Computed values

| crystal | space group | system | functional | result |
|---|---|---|---|---|
| ordered Mg₀.₁₂₅Zn₀.₈₇₅O | Pm, #6 | uniaxially strained by +0.8% along [010] | PBE | longest Mg bond length in the first coordination shell 1.997 Å; average transverse strain -0.282 % |
| MgW | Cmmm, #65 | (010) biaxial strain, ε = -2% | PBEsol | longest Mg bond length in the first coordination shell 3.288 Å; out-of-plane strain normal to (010) 1.318 % |
| MgRu₆As₂P₂ | Amm2, #38 | (001) biaxial strain, ε = +1% | PBE | longest Mg bond length in the first coordination shell 3.014 Å; out-of-plane strain normal to (001) -0.943 % |
| MgCdZnO₃ | P2₁, #4 | (001) biaxial strain, ε = -1.5% | r²SCAN | longest Mg bond length in the first coordination shell 1.980 Å; out-of-plane strain normal to (001) 2.301 % |